Crystal  Case  Functional  Remark  Result
isobutene adsorbed on α-cristobalite SiO2(101) with 4.9 single silanols per nm²  coverage 0.61 per nm², intact  HSE06-D3//r2SCAN+rVV10  the same calculation in r2SCAN+rVV10 missed its lab check  E$_{ads}$ (negative for stable adsorption) -0.57 eV
reaction of Si(OH)$_3$-OH with HF in water that breaks the Si-O bond  3 further explicit waters, etchant at 1 mol/L, an alternative to the lowest path found, associative path  r2SCAN-D4/SMD//B3LYP-D4  this method missed its lab check  ΔG‡(25 °C, largest rise from reactants or any earlier minimum) 59.6 kJ mol⁻¹
gaseous AlMe(nBu)  name: butyl(methyl)aluminium  ωB97M-V//ωB97X-D3(BJ)  not checked against measurements  IP_vert 6.51 eV; vertical electron affinity (VEA) 0.53 eV; EA (adiabatic) 1.01 eV; E(neutral) − E(anion) at the anion's equilibrium geometry 1.23 eV
cleavage of the CF$_3$CH$_2$OCF$_2$–CHF$_2$ bond in gas-phase CF$_3$CH$_2$OCF$_2$CHF$_2$  parent molecule: 1,1,2,2-tetrafluoroethyl 2,2,2-trifluoroethyl ether  PBE0-D3(BJ)//ωB97X-D3(BJ)  not checked against measurements  bond dissociation energy (BDE) at 0 K 3.78 eV
gaseous ZnMe(CH2Ph)  name: (benzyl)(methyl)zinc  B2GP-PLYP-D3(BJ)//ωB97X-D3(BJ)  -  IP_vert 7.97 eV
an O vacancy in amorphous In-Zn oxide (In:Zn = 1:1)  mean over 6 sites with 1 In + 3 Zn around the O site, Fermi level at the conduction band minimum, against ½O2  hybrid DFT (HSE06)  a learned potential made the glass; not checked against measurements; some of its traps are shallow in r2SCAN, and may ionise in a larger cell  ΔE$_f$ (charge 0) 3.25 eV
InGaZnO$_4$ (amorphous, quench rate = 3 K/ps)  In atom (bonded to 7 O; 2.92 Å from the defect) at interstitial H (charge -1; as a hydroxyl; nearest metals Zn at 2.5 Å, Ga at 2.7 Å, Ga at 2.8 Å, Zn at 2.8 Å and In at 2.9 Å)  DFT (r2SCAN)  not checked against measurements; a learned potential made the glass; metals trap two of the electrons, and in HSE06 such forms are almost never as stable as charge +1; without the cell's charged background, about 0.2 eV higher per unit of positive charge; with the core hole its sign may differ  In 1s BE shift (initial state only) vs. mean In BE of the defect-free film -0.27 eV; initial-state In 1s core-level binding energy shift relative to the same atom in the defect-free structure 0.00 eV
gas-phase EI fragmentation SiClBrI + e⁻ → [SiClBr]⁺ + I + 2e⁻  -  B2GP-PLYP-D3(BJ)//ωB97X-D3(BJ)  not checked against measurements  thermodynamic threshold energy at 0 K 10.79 eV
CH$_3$N(a) → CH$_2$N(a) + H(a) on NiAl(110)-Al/Ni  -  RPBE//rev-vdW-DF2  not checked against measurements  reaction energy at infinite separation of the adsorbed species 0.53 eV
the reaction MoO2Br2* + SiCl3* → MoO2Br* + SiBrCl3* on Si-terminated hexagonal MoSi2(10-11)  -  harmonic transition-state theory on RPBE//rev-vdW-DF2  the surface itself rearranges; a lower path, on which other bonds change too, may exist; further bonds break past the saddle  log10 of the forward rate constant in s⁻¹ at 200 °C, per site at unit coverages -1.2; log10 of the forward rate constant in s⁻¹ at 300 °C, per site at unit coverages 1.2; log10 of the forward rate constant in s⁻¹ at 400 °C, per site at unit coverages 2.9; log10 of the reverse rate constant in s⁻¹ at 300 °C, per site at unit coverages 0.6
ferroelectric orthorhombic zirconia  point defect Ru$_\text{i}$  DD-RSH-CAM  this charge state isn't settled  nearest-neighbor Ru-O distance (charge state +5) 1.88 angstrom; nearest-neighbor Ru-O distance (charge state +4) 1.88 angstrom; nearest-neighbor Ru-O distance (charge state +3) 1.94 angstrom; nearest-neighbor Ru-O distance (charge state +2) 2.02 angstrom; nearest-neighbor Ru-O distance (charge state 0) 2.02 angstrom; nearest-neighbor Ru-O distance (charge state -2) 1.99 angstrom
SiH$_4$ on H-terminated 4H-SiC(000$\bar{1}$), all top-layer C dangling bonds capped by H  coverage 1.02 per nm², intact  r2SCAN+rVV10  -  shortest nonbonded Si···H distance between adsorbate Si and surface H 3.19 angstrom; maximum adsorption-induced Si–H bond length change 0.001 angstrom